First-principles data

Task: estimate the PBEsol result for RbKO (F4̄3m, no. 216).
Answer: median energy of optical transitions 6.492 eV, Poisson's ratio (Voigt–Reuss–Hill average) 0.343, longitudinal wave speed cL in a polycrystal 3.556 km s⁻¹, transverse wave speed cT in a polycrystalline solid 1.740 km s⁻¹ and ΘD (elastic) 203.9 K

Task: estimate the r2SCAN result for RbAuO2 (C2/m) (on the lattice of KAuO2).
Answer: median energy of optical transitions 6.718 eV

Q: What does AM05 give for LaSeCl (F4̄3m, no. 216)?
A: The median energy of optical transitions is 5.564 eV.

Task: estimate the CAM-B3LYP result for 2H-YCuO₂ (P6₃/mmc, no. 194).
Answer: median energy of optical transitions 12.31 eV

Q: What does HSE06+BSE give for KPS2 (P-3m1)?
A: The median energy of optical transitions is 3.150 eV.

Task: estimate the PBEsol result for dipotassium peroxide (KO) (P4₂/mnm, no. 136).
Answer: median energy of optical transitions 8.965 eV

Task: estimate the LDA result for beryllia (BeO) (P4₂/mnm, no. 136).
Answer: median energy of optical transitions 13.86 eV

Q: What does CAM-B3LYP give for α-NaAlO2 (R-3m)?
A: The median energy of optical transitions is 17.97 eV.